First-principles data

O in the core of a Σ7 (0001) twist GB in hexagonal close-packed Ru, 0.75 solute atoms per nm² by DFT (PBEsol) (remark: the same calculation in r2SCAN missed its lab check) => E_seg at the most stable site (reference: most stable site in bulk Ru, negative = bound) -1.31 eV